First-principles data

formula; system; functional; remark; largest force drawing GeH2SiF3 back toward the surface [eV/Å]; GeH2SiF3 displacement along the outward normal at peak force [Å]; outgoing polar angle θ_out of GeH2SiF3 at the point of escape [°]; in-plane centre-of-mass kinetic energy of the GeH2SiF3 group as it comes free [eV]; ro-vibrational KE of GeH2SiF3 upon detachment from the surface [eV]; kinetic energy Ek of the slab as the GeH2SiF3 comes free of the surface [eV]
H-terminated Si0.5Ge0.5(100)-(2×1) (one H per dimer atom) after addition of 4.9 HF per nm²; recoil ejection of GeH2SiF3 from the surface, kick along the outward normal to the group GeH2SiF3 as a whole, which has 1 Ge-Si bond to the surface and whose Ge lies 1.66 Å below the highest atom, 1.22 nm² cell at 0 K, one trajectory after a recoil of 4.507 eV; r²SCAN molecular dynamics; may be off, as the trajectory didn't conserve energy well; 1.90; 1.06; 48; 0.40; 0.22; 0.47